DFT results

| Compound | Space group | Method | Absorption threshold for vertical transitions at α = 1 μm⁻¹ [eV] | Computed blueshift of the absorption onset from the bandgap [eV] | Absorption threshold for vertical transitions at α = 10 μm⁻¹ [eV] | α_dir(589 nm) [per μm] | Ideal solar cell efficiency η (thickness L = 0.5 μm, direct absorption) [%] |
|---|---|---|---|---|---|---|---|
| Na2MgGeS4 | I-4 | r2SCAN shifted to the HSE06 gap | 4.08 | 0.08 | 4.38 | 0.00 | 0.0 |